DFT (r2SCAN) run on Li₂SmGdF₈ (I4̄) finished: site moments without the 4f moments of Sm (Gd) = 6.87 μB